r²SCAN+rVV10 predicts that trigonal Ra₃TeSe₂ [No. 164] has an electron DOS mass mde of 1.0 m_e, an effective conduction band density of states (300 K) of 2.6e+19 cm^-3, an energy separation between the two lowest conduction bands of 1.23 eV, an effective hole mass of 1.3 m_e, a valence band DOS mass of 2.2 m_e and a Nv at room temperature of 8e+19 cm^-3.